{"formula": "CuAu-ordered CuInS2", "sg": "P-4m2", "case": "-1.6% biaxial strain in the (001) plane", "xc": "HSE06", "strain normal to the (001) plane [%]": 2.125}
{"formula": "In1 Se1", "sg": "I4/mmm, #139", "case": "+1% biaxial strain in the (001) plane", "xc": "r2SCAN", "strain normal to the (001) plane [%]": -0.484}
{"formula": "Al1 Po2 Tl1", "sg": "I4/mcm, #140", "case": "+1.5% biaxial strain in the (001) plane", "xc": "HSE06", "strain normal to the (001) plane [%]": -0.688}
{"formula": "Sn1 V2", "sg": "I4/mmm, #139", "case": "+1.5% biaxial strain in the (001) plane", "xc": "r2SCAN", "strain normal to the (001) plane [%]": -1.461}
{"formula": "Mg2 Mo4 Ni1 Rh5", "sg": "I4/mmm, #139", "case": "-2% biaxial strain in the (001) plane", "xc": "r2SCAN", "strain normal to the (001) plane [%]": 2.015}
{"formula": "Ag2 Mg1 Se4 Zr1", "sg": "I-4, #82", "case": "+2.4% biaxial strain in the (001) plane", "xc": "HSE06", "strain normal to the (001) plane [%]": -3.633}
{"formula": "Cu2 Se4 Sr1", "sg": "I41/a, #88", "case": "+1.2% biaxial strain in the (001) plane", "xc": "r2SCAN", "strain normal to the (001) plane [%]": -0.954}
{"formula": "C2 Mg1", "sg": "P42/mnm, #136", "case": "-0.8% biaxial strain in the (001) plane", "xc": "HSE06", "strain normal to the (001) plane [%]": 0.562}